According to r2SCAN meta-GGA, the hexagonal Er5Si3 (10-12) surface in P63/mcm has a surface energy per unit area of 1.28 J m-2.
According to r2SCAN meta-GGA, the rhombohedral Al12MgO24Se2Sr7 (02-21) surface in R3m has a surface energy per unit area of 1.34 J m-2.
At the r2SCAN+rVV10 level, the monoclinic C3NbV5 (111) surface in C2/m shows a surface energy per unit area of 3.10 J m-2.
According to r2SCAN+rVV10, the tetragonal AgAsCu2Te4 (211) surface in I-42m has a surface energy per unit area of 0.43 J m-2.
At the r2SCAN meta-GGA level, the tetragonal Be2P4PbSn (001) surface in I-4 shows a surface energy per unit area of 0.78 J m-2.
At the r2SCAN+rVV10 level, the rhombohedral SSb2Se2 (0001) surface in R-3m shows a surface energy per unit area of 0.16 J m-2.
According to r2SCAN meta-GGA, the monoclinic In8Sc7Se16Y (13-1) surface in C2/m has a surface energy per unit area of 0.39 J m-2.
According to r2SCAN meta-GGA, the tetragonal Mo3Si4 (110) surface in I4/mmm has a surface energy per unit area of 2.18 J m-2.
According to r2SCAN meta-GGA, the monoclinic Al6CoFe5 (001) surface in P2/m has a surface energy per unit area of 1.87 J m-2.
At the r2SCAN meta-GGA level, the orthorhombic Al2FeNi5 (201) surface in Pbam shows a surface energy per unit area of 2.08 J m-2.
According to r2SCAN meta-GGA, the hexagonal C3TlZr4 (0001) surface in P63/mmc has a surface energy per unit area of 1.69 J m-2.
According to r2SCAN meta-GGA, the tetragonal Mn2Si2Y (105) surface in I4/mmm has a surface energy per unit area of 1.76 J m-2.
At the r2SCAN meta-GGA level, the CuAu-I ordered In0.5Ga0.5As (100) surface in P-4m2 shows a surface energy per unit area of 0.62 J m-2.
According to r2SCAN meta-GGA, the TiNi3-type Pd3Th (10-10) surface has a surface energy per unit area of 1.46 J m-2.
According to r2SCAN meta-GGA, the (112) surface of HfPd5Si in P4/mmm has a surface energy per unit area of 1.67 J m-2.
According to r2SCAN+rVV10, the (010) surface of AlSbSe3 in Cmc21 has a surface energy per unit area of 0.13 J m-2.